DFT results

crystal	symmetry	method	mean electron effective mass [m_e]
orthorhombic Pb₂ScVO₆	Amm2	r2SCAN	1.53